| compound | symmetry | method | lowest optical phonon at the zone centre (negative if imaginary) [cm⁻¹] |
|---|---|---|---|
| MgMn2Se3 | Cmcm | PET-OMat-S (machine-learned potential) | 59.65 |
| PbZnTa2 | No. 47 | GGA-PBE | -55.18 |